Simulation summary

compound	symmetry	system	method	result
calcium tantalum oxynitride	Pmc2_1	electron carriers	HSE06 + SOC	maximum power factor per unit relaxation time (PF/τ) for Seebeck magnitudes ≥ 100 μV/K at room temperature 4.5 ×10¹⁰ W/(m K² s)
gold aluminum sulfide (AuAlS2)	R-3m	holes in the valence band	r²SCAN + SOC	maximum power factor per unit relaxation time (PF/τ) for Seebeck magnitudes ≥ 100 μV/K at room temperature 29 ×10¹⁰ W/(m K² s)
yttrium gallium carbide (Y3GaC)	Pm-3m	electron carriers	HSE06 + SOC	maximum PF/τ at room temperature 4.0 ×10¹⁰ W/(m K² s); maximum PF/τ at 600 K 14 ×10¹⁰ W/(m K² s); maximum PF/τ at 900 K 26 ×10¹⁰ W/(m K² s)
ordered CdSn0.5Ge0.5P2	I-4	electron carriers	r²SCAN + SOC	maximum power factor per unit relaxation time (PF/τ) for Seebeck magnitudes ≥ 100 μV/K at room temperature 1.1 ×10¹⁰ W/(m K² s)